Calculated properties

At the r2SCAN level, tetragonal intermetallic PdCu₉Au₂ (space group P4/mmm, #123) shows an unscreened Drude ħω_p of 6.44 eV, an unscreened plasma energy (minimum over polarisation directions) of 6.24 eV, a localised surface plasmon Q factor (−ε_1/ε_2) for 633 nm light of 1.0, a fraction of incident sunlight absorbed by an opaque specimen of 25 %, a visible transmittance T_vis at a film thickness of 10 nm of 34 % and a width of the energy range where the principal components of Re ε differ in sign of 0.00 eV.
According to r2SCAN, Er2Mo3Si4 (space group P21/c) has an unscreened Drude ħω_p of 1.56 eV, an unscreened plasma energy (minimum over polarisation directions) of 1.44 eV, a ħω of the lowest plasmon of 19.11 eV, a fraction of incident sunlight absorbed by an opaque specimen of 48 %, a visible transmittance T_vis at a film thickness of 10 nm of 24 % and a width of the energy range where the principal components of Re ε differ in sign of 0.00 eV.